First-principles data

formula, symmetry, system, method, remark, result
Sn substituting for Cu at the (101)[010] symmetric tilt grain boundary in θ-CuAl2, -, 1.08 solute atoms per nm², GGA-PBEsol, not checked against measurements; a lower structure of the clean boundary exists, segregation energy from the same sort of site in bulk CuAl2 (negative if bound) (most stable site) -0.27 eV
Ru, P63/mmc, coherent twin boundary on (10-11), RPBE on r2SCAN geometries, not checked against measurements, fault energy 533 mJ/m²